First-principles data

At the WC level, a (100) slab of vanadium monoxide (VO) [P4/nmm] (4.2 Å thick layer) shows a theoretical Eg of 0.0 eV.

According to HSE06, the (110) surface of Sr3Pt4Ge2 [C2/m] (7.9 Å film) has a theoretical Eg of 0.0 eV.

At the PBEsol level, a (001) slab of Mo2Nb [I4/mmm] (9.5 Å thick layer) shows a theoretical Eg of 0.0 eV.

According to HISS, a 2D sheet of Ti2ZrHfS8 [C2/m] (2L) has a theoretical Eg of 1.6 eV.

At the HSE03 level, the (11-20) surface of TiTaNb2C3 [R3m] (4.7 Å film) shows a theoretical Eg of 0.0 eV.

At the HSE06 level, the (110) surface of LiSb3O4Cl2 [Amm2] (7.5 Å film) shows a theoretical Eg of 3.7 eV.

At the HSE06 level, a thin (110)-oriented layer of SnNbTiHf (thickness ≈ 12 Å, Al substituted for the outermost Sn) shows a theoretical Eg of 0.0 eV.

According to LDA, a 2D sheet of AgSeO3 [P-1] (1 monolayer) has a theoretical Eg of 0.6 eV.